First-principles data

r2SCAN gives LaIrAuAl5 (Imm2) a main component V_zz of the EFG tensor at La of 15.9 ×10²¹ V/m², an EFG asymmetry parameter η at the La site of 0.12, a La quadrupolar coupling magnitude of 79.2 MHz and a highest nuclear quadrupole resonance frequency of lanthanum of 16.9 MHz.

r2SCAN gives Ba2MgAgZn2 (Ibam) an average net Bader charge per Ba atom of 1.05 e, an average net Bader charge per Mg atom of 1.19 e, an average net Bader charge per Ag atom of -0.73 e and an average net Bader charge per Zn atom of -1.28 e.

r2SCAN gives CaPtAuGe2 (P4/nmm) a volume-normalized absorption cross section of a small nanosphere in water (400–700 nm) of 25 μm²/μm³ and a volume-normalized absorption cross section of a small nanosphere in water (700–1350 nm) of 6.4 μm²/μm³.

r2SCAN + spin-orbit coupling predicts that HfCo4Ag (F-43m) has a spin contribution to the magnetization of 0.87 T.